crystal  case  theory  remark  result
amorphous HfO2 with 6.7 OH per nm²  reaction Hf(NMe2)4 → HfC8H24N4(H)* (in which the surface's O-H bond parts, with what it took from the surface in brackets; Hf(NMe2)4 = tetrakis(dimethylamido)hafnium) at a full inhibitor layer of pivalic acid (bound by tBuCOOH + OH* → C5H9O2* + H2O; 3.3 per nm²), 1.19 nm² cell  r²SCAN+rVV10  not checked against measurements; an unconfirmed saddle; one patch of a glass that a learned potential made  ΔE‡ relative to the separated reactants 1.03 eV; reaction barrier from the adsorbed state 1.67 eV; shift of the transition-state energy by the inhibitor, inhibited less uninhibited surface, each at its best site 3.48 eV
clean W(110)  reaction Hf(NMe2)4 → C8H23HfN4* + H* (by C-H scission; Hf(NMe2)4 = tetrakis(dimethylamido)hafnium) at a full inhibitor layer of ethanethiol (bound by EtSH → C2H5S* + ½ H2; 6.1 per nm²), less one molecule per cell,, A = 1.48 nm² per cell  optB88-vdW//r²SCAN+rVV10  not checked against measurements; the inhibitors move aside, over an unknown barrier  ΔE‡ relative to the separated reactants 0.30 eV; reaction barrier from the adsorbed state 1.02 eV; shift of the transition-state energy by the inhibitor, inhibited less uninhibited surface, each at its best site 3.23 eV; reaction energy with the products still adsorbed, referenced to the separated reactants -0.61 eV
Al2O3 in non-crystalline form  reaction Al-O + CH3OH → Al-OCH3 + H-O of one molecule with one Al-O bond, one bond selected for low ETS, r = 1.73 Å, CN(attacked Al) = 4 O, CN(leaving O) = 3 Al, θ(Al–O–Al) = 127° and 134° relative to the bond  PBE0-D3(BJ) on r²SCAN+rVV10 geometries  barely checked against measurements; a learned potential made the glass; other bonds change too; probably about 0.2 eV too low, to judge by coupled cluster on molecules; the search is unsure in glasses with a metal; the attacked bond doesn't fully break; includes a lasting rearrangement of the glass  TS energy (relative to the isolated molecule and bare glass) 1.11 eV
amorphous SiO2 with 4.1 OH/nm²  reaction O-H* + Mo(NtBu)2(NMe2)2 → O-Mo(NtBu)(NHtBu)(NMe2)2* (Mo(NtBu)2(NMe2)2 = bis(tert-butylimido)bis(dimethylamido)molybdenum), A = 1.45 nm² per cell  optB88-vdW//r²SCAN+rVV10  r2SCAN+rVV10 missed its lab check on barriers; a lower path may exist; one patch of a glass that a learned potential made; the reference surface relaxed to a lower form; the slab has a lower form  ΔE‡ relative to the separated reactants -1.59 eV
bare Cu(111)  reaction HfCl4 → HfCl3* + Cl* at a full inhibitor layer of CF3COOH (bound by CF3COOH → C2O2F3* + ½ H2; 6.1 per nm²), less one molecule per cell,, 1.48 nm² cell  rev-vdW-DF2//r²SCAN+rVV10  not checked against measurements; the inhibitors move aside, over an unknown barrier; the top may be a constrained point on the way into the layer  ΔE‡ relative to the separated reactants 0.05 eV; shift of the transition-state energy by the inhibitor, inhibited less uninhibited surface, each at its best site 0.69 eV
bare Ru(0001)  reaction [C3H7O]* + HfCp(NMe2)3 → NMe2* + [C3H7O]Hf(C5H5)(NMe2)2 (HfCp(NMe2)3 = (cyclopentadienyl)tris(dimethylamido)hafnium) at a full inhibitor layer of isopropanol (bound by iPrOH → C3H7O* + ½ H2; 3.8 per nm²), 1.57 nm² cell  optB88-vdW//r²SCAN+rVV10  not checked against measurements; an unconfirmed saddle  ΔE‡ relative to the separated reactants 0.95 eV; reaction barrier from the adsorbed state 1.77 eV
a-Si3N4 slab terminated by NH2 (4.3 nm⁻²) and NH (4.3 nm⁻²)  reaction [C2F3O2]* + Mo(CO)6 → [C2F3O2]Mo(CO)5* + CO at a full inhibitor layer of CF3COOH (bound by CF3COOH + NH2* → C2O2F3* + NH3; 3.4 per nm²), A = 1.16 nm² per cell  HSE06-D3(BJ)//r²SCAN+rVV10  not checked against measurements; its edge-sharing tetrahedra may be unusually reactive; one patch of a glass that a learned potential made; the slab has a lower form  ΔE‡ relative to the separated reactants 0.93 eV; reaction barrier from the adsorbed state 1.41 eV; reaction energy with the products still adsorbed, referenced to the separated reactants 0.70 eV; reaction energy to the fully separated products, referenced to the separated reactants 0.71 eV
bare TiN(100)  reaction Mo(cht)(CO)3 → C10H7MoO3* + H* (by C-H scission, on the surface's metal atoms; Mo(cht)(CO)3 = tricarbonyl(cycloheptatriene)molybdenum) at a full inhibitor layer of butanethiol (bound by BuSH → C4H9S* + ½ H2; 5.6 per nm²), 1.78 nm² cell  optB88-vdW//r²SCAN+rVV10  not checked against measurements; from a constrained structure, not a true saddle; other bonds change too; the inhibitors move aside, over an unknown barrier; the reference layer relaxed to a lower form  ΔE‡ relative to the separated reactants 6.60 eV; shift of the transition-state energy by the inhibitor, inhibited less uninhibited surface, each at its best site 7.05 eV
model native oxide of Cu: Cu2O(100), bridging OH coverage 5.6 per nm²  reaction O-H* + Hf(NMe2)4 → O-Hf(NMe2)3* + HNMe2 (Hf(NMe2)4 = tetrakis(dimethylamido)hafnium) at a full inhibitor layer of butylphosphonic acid (bound by BuPO3H2 + OH* → PC4H10O3* + H2O; 5.6 per nm²), less one molecule per cell,, A = 1.43 nm² per cell  r²SCAN+rVV10  not checked against measurements; a surface atom is drawn up, over an unknown barrier; from a constrained structure, not a true saddle; the reference layer relaxed to a lower form  ΔE‡ relative to the separated reactants 5.88 eV; reaction barrier from the adsorbed state 6.60 eV
hydroxylated m-ZrO2(-111) with 4.5 bridging OH/nm²  reaction Zr(NMe2)4 → Zr(NMe2)3* + NMe2* (Zr(NMe2)4 = tetrakis(dimethylamido)zirconium) at a full inhibitor layer of acetic acid (bound by AcOH + OH* → C2H3O2* + H2O; 4.5 per nm²), less one molecule per cell,, A = 1.33 nm² per cell  ωB97M-V//r²SCAN+rVV10  not checked against measurements; from a constrained structure, not a true saddle  ΔE‡ relative to the separated reactants -0.56 eV; reaction barrier from the adsorbed state 0.66 eV; shift of the transition-state energy by the inhibitor, inhibited less uninhibited surface, each at its best site 1.33 eV
organosilicate glass (SiCOH) with one methyl group to three Si (modelled as Si30C10O55H30)  reaction Si-O + H2O → Si-OH + H-O of one molecule with one Si-O bond, at one 1.6 Å bond picked as typical, with the attacked Si bonded to 4 O, and the leaving O to 2 Si at an angle of 145° to the bond  r²SCAN on r²SCAN+rVV10 geometries  barely checked against measurements; the glass is a bond-switching model; probably about 0.2 eV too low, to judge by coupled cluster on molecules  TS energy (relative to the isolated molecule and bare glass) 1.37 eV; E_act with respect to the molecule's most favorable state next to the bond 1.58 eV